crystal	system	method	remark	result
amorphous InGaZnO4 (cooled at 3 K/ps)	Ga atom (bonded to 4 O; 3.13 Å from the defect) at an O vacancy holding one H (charge -1; as H on metal; the missing O was bonded to 2 In and 1 Zn; nearest metals Zn at 1.4 Å, Ga at 1.5 Å, In at 2.4 Å, Zn at 2.9 Å and Zn at 3.5 Å)	DFT (r2SCAN)	not checked against measurements; a learned potential made the glass; metals trap two of the electrons, and in HSE06 such forms are almost never as stable as charge +1; without the cell's charged background, about 0.2 eV higher per unit of positive charge; with the core hole its sign may differ	initial-state Ga 1s core-level shift (CLS) from the mean Ga binding energy in the defect-free film -0.52 eV; initial-state chemical shift of the Ga 1s XPS binding energy from the same atom's defect-free value 0.04 eV
alpha-quartz SiO₂	substitutional phosphorus on the silicon site next to substitutional carbon on the silicon site, charge +1, C1 symmetry, atom: the defect's P, with 4 O as neighbours	DFT (r2SCAN)	-	ω_E (stiffest axis, all other atoms clamped) 886 1/cm; single-atom vibrational frequency along the axis of intermediate stiffness with all other atoms frozen 683 1/cm; lowest principal Einstein frequency of the atom with the rest of the lattice held fixed 676 1/cm